At the r²SCAN+rVV10 level, triclinic C17H13CuIN3S [#2] shows a formation energy from the elements of -0.01 eV per atom.